amorphous SiO2 with 4.1×10¹⁴ OH/cm², reaction [C2H2N3]* + Mo(CO)6 → [C2H2N3]Mo(CO)5* + CO at a full inhibitor layer of 1,2,4-triazole (bound by triazole + OH* → C2H2N3* + H2O; 3.4 per nm²), less one molecule per cell,, in-plane cell area 1.45 nm², pressure of the gas 10 Pa by transition-state theory on HSE06-D3(BJ)//r²SCAN+rVV10 (remark: not checked against measurements; one patch of a glass that a learned potential made; the slab has a lower form; with estimated vibrations) => Ea for desorption of the gaseous product (Arrhenius, 250 °C) 0.25 eV, log10 of the desorption rate constant of the gaseous product in s⁻¹ at 250 °C 11.1
gas-phase dissociative ionization e⁻ + Mo(CO)3(PMe3) → Mo(CO)3 + PMe3⁺ + 2 e⁻ by r²SCAN-D4//ωB97X-D3(BJ) (remark: not checked against measurements) => thermochemical threshold Eth(0 K) 9.31 eV
a-InGaZnO4 cooled at a rate of 270 × 10¹² K/s, O atom (neighbours Ga at 1.99 Å (which has 5 O), In at 2.06 Å (4 O), In at 2.07 Å (5 O); 3.16 Å from the defect) at an O vacancy (charge 0; the missing O was bonded to 2 In, 1 Ga and 1 Zn; nearest metals Zn at 1.8 Å, In at 1.9 Å, In at 2.7 Å, Ga at 3.3 Å and Ga at 3.5 Å) by HSE06 on r²SCAN geometries (remark: such values missed their lab check; a learned potential made the glass; includes a lasting rearrangement of the glass) => ¹⁷O quadrupole coupling constant (C_Q) 5.81 MHz, ηQ 0.38
amorphous In-Ga-Zn oxide (In:Ga:Zn = 5:1:6), O atom (of a hydroxyl; neighbours Zn at 2.05 Å (which has 4 O), Zn at 2.06 Å (5 O), In at 2.18 Å (6 O); H at 0.999 Å; 1.0 Å from the defect) at interstitial H (charge -1; as a hydroxyl; nearest metals Zn at 2.4 Å, Zn at 2.5 Å, Zn at 2.5 Å, Ga at 2.7 Å and In at 2.8 Å) by r2SCAN (remark: not checked against measurements; a learned potential made the glass; it may ionize in a larger cell; metals trap two of the electrons, and in HSE06 such forms are almost never as stable as charge +1; includes a lasting rearrangement of the glass; without the cell's charged background, about 0.2 eV higher per unit of positive charge; with the core hole its sign may differ) => O 1s BE shift (initial state only) vs. mean O BE of the defect-free film 0.10 eV, defect-induced initial-state shift in the O 1s binding energy of the same atom 0.41 eV
tetragonal (P42/nmc) ZrO2 with Er on 12.5% of the cation sites and compensating vacancies on 3.12% of the O sites, stress-free, one quasi-random Zr28Er4O62 cell by r²SCAN+rVV10 (remark: this method missed its lab check; a more distorted form of the stress-free polar phase is lower) => energy difference from the polar Pca2_1 phase, E − E(Pca2_1) -51.6 meV per formula unit
ZrPd2 (I4/mmm), crystal structure from r2SCAN by PBEsol (remark: the lattice has imaginary phonons at 295 K in one or more functionals) => Sharvin conductance per unit area through the (001) plane 0.450 ×10¹⁵ S/m², Sharvin conductance per unit area through the (100) plane 0.713 ×10¹⁵ S/m², Sharvin conductance per unit area through the (110) plane 0.707 ×10¹⁵ S/m², Sharvin conductance per unit area through the (101) plane 0.677 ×10¹⁵ S/m², Sharvin conductance per unit area through the (111) plane 0.691 ×10¹⁵ S/m²
IrOF3⁻ + F dissociation channel of electron attachment to an isolated IrOF4 molecule by B2GP-PLYP-D3(BJ)//ωB97X-D3(BJ) (remark: not checked against measurements; a ground state's spin is unsure) => thermochemical threshold Eth(0 K) -1.37 eV
gas-phase InCl2⁺ production via e⁻ + InCl2(OH2) → InCl2⁺ + H2O + 2e⁻ by r²SCAN-D4//ωB97X-D3(BJ) (remark: not checked against measurements) => thermochemical threshold Eth(0 K) 8.90 eV
amorphous Si3N4 with 4.3 NH2 and 4.3 NH per nm², reaction N-H* + MoCp2H2 → N-MoH2(C5H5)* + CpH (MoCp2H2 = bis(cyclopentadienyl)dihydridomolybdenum), 1.16 nm² cell by optB88-vdW//r²SCAN+rVV10 (remark: r2SCAN+rVV10 missed its lab check on barriers; its edge-sharing tetrahedra may be unusually reactive; one patch of a glass that a learned potential made; the slab has a lower form) => activation barrier from the adsorbed state 2.08 eV, ETS − E(separated reactants) 1.12 eV
Pd2Si (P-62m), Si self-interstitial by PBEsol + dilute-defect thermodynamics (remark: not checked against measurements; the crystal distorts easily, so it may depend on the cell; a host atom left its site as it relaxed; may not be converged with the cell's size; may depend on the cell's size) => E_f,eff (low T, stoichiometric composition) 0.92 eV
conversion of MoNI2* and H* to MoNI* and HI* on the mixed Mo–N termination of β-Mo2N(001) by optB88-vdW//rev-vdW-DF2 (remark: this method puts whole depositions too far uphill) => reaction energy with each species adsorbed separately 1.76 eV
tetragonal (P42/nmc) ZrO2 with Ga on 6.25% of the cation sites and compensating vacancies on 1.56% of the O sites, stress-free, one quasi-random Zr30Ga2O63 cell by r²SCAN+rVV10 => ECN(Ga) 4.0, mean bond length of gallium atoms 1.893 Å, ECN(Zr) 6.6, mean bond length of zirconium atoms 2.148 Å, ECN(O) 3.2, mean bond length of oxygen atoms 2.130 Å
gas-phase reaction Sb(OMe)3 → SbH(OMe)2 + HCHO by transition-state theory on r²SCAN-D4//PBE0-D3(BJ) (remark: not checked against measurements) => log10 k∞ (s⁻¹) at 200 °C -6.5, log10 k∞ (s⁻¹) at 300 °C -3.1, log10 k∞ (s⁻¹) at 400 °C -0.7
atomic H adsorbed on Si/Ti-terminated C54-TiSi2(131) (axes a < b < c) by optB88-vdW//rev-vdW-DF2 (remark: the same calculation in rev-vdW-DF2 missed its lab check) => ΔE_form, H2(g) reference -0.22 eV
isolated system of one neutral boron atom and one neutral lanthanum atom, lowest-energy electronic solution found, vs. two non-interacting atoms by scalar-relativistic Hartree-Fock (remark: not checked against measurements) => interatomic potential energy U(r) at r = 0.45 Å 816.1 eV, interatomic potential energy U(r) at r = 0.5 Å 610.9 eV, interatomic potential energy U(r) at r = 0.6 Å 354.3 eV, interatomic potential energy U(r) at r = 0.7 Å 218.1 eV, interatomic potential energy U(r) at r = 0.8 Å 140.7 eV, interatomic potential energy U(r) at r = 0.9 Å 92.66 eV
bare Ru(0001), band of the Ru-S stretch of S bonded to C and three Ru (the lower in wavenumber of 2 such; one mode per cell) at the reacting site after the step EtSH → SEt* + H* (EtSH dissociates at a bond to H), 1.0 nm² cell by r²SCAN+rVV10 (remark: the product may have lower forms) => average length of the stretching bonds 2.285 Å, Cartesian interatomic force constant along the bond 8.2 eV/Å², relative weight of the specified vibration in the band 73 %